Calculated properties

1. SrSeO₃(111̄) (space group P2₁/m, #11): r2SCAN specific surface energy 0.3 J/m²
2. TaMnCa₂O₆ (space group P2₁/m, #11): r2SCAN+U ρ 5.80 g cm⁻³, formation energy ΔEcp relative to the most competing phases 13 meV atom⁻¹ [measured: CaMn0.5Ta0.5O3 (alloy, orthorhombic perovskite, Pnma): density 5.811 g/cm³ (X-ray density)]